First-principles data

thermal ALD of Mo on Mo(110) from Mo(CH2CHCHCH2)3, then HCOOH, doses: 10 Pa for 2 s then 100 Pa for 10 s, with 5 s purges by a mean-field microkinetic model on rev-vdW-DF2 (worse than guessing on published processes) (remark: this model missed its lab check; the precursor already loosens a ligand as it lands; the model has no sink for the precursor's carbon, so any that stays limits growth; saturation is unsure, as dense layers rebuild the surface; self-limited growth) -> net Mo GPC at 400 °C 1.4 atoms/nm²